Compound & Symmetry & Theory & Result \\
\hline
BiSbSe$_{3}$ & C2/m & SG4 & lowest zone-center optical phonon frequency (negative if imaginary) -74.03 cm^-1 \\
Y$_{4}$LaIn$_{3}$O$_{12}$ & P-1 & MACE-MPA-0 (machine-learned potential) & lowest zone-center optical phonon frequency (negative if imaginary) -50.39 cm^-1 \\
Cu$_{3}$AgPd$_{5}$ & I-4m2 & PET-OMAD-S (machine-learned potential) & lowest zone-center optical phonon frequency (negative if imaginary) 51.16 cm^-1 \\
NbCr$_{3}$CN$_{3}$ & P3m1 & PET-OMat-S (machine-learned potential) & lowest zone-center optical phonon frequency (negative if imaginary) 141.5 cm^-1 \\
ordered Sr$_{0.8}$Ca$_{0.2}$S & I4/mmm & DFT-PBEsol & lowest zone-center optical phonon frequency (negative if imaginary) 53.75 cm^-1; mean clamped-ion dielectric constant 4.934; mean long-wavelength refractive index 2.221; birefringence (n$_{e}$ − n$_{o}$) 0.001 \\
MgPt$_{4}$Ag & F-43m & PET-OMat-S (machine-learned potential) & lowest zone-center optical phonon frequency (negative if imaginary) -31.70 cm^-1 \\
cubic SrSi$_{2}$ & - & DFT (r2SCAN) & lowest zone-center optical phonon frequency (negative if imaginary) 66.50 cm^-1 \\
MgSbSe$_{2}$I & C2/m & PET-OMAD-S (machine-learned potential) & lowest zone-center optical phonon frequency (negative if imaginary) 37.11 cm^-1 \\